Formula; Case; Method; Remark; Alloy formation energy referenced to the corresponding GeCrTe₃ and SnCrTe₃ sheets [meV per atom]
ordered Sn₀.₅Ge₀.₅CrTe₃; two-dimensional (2D) nanosheet; PW91; doubtful: it includes the strain energy of another functional's geometry; 7.955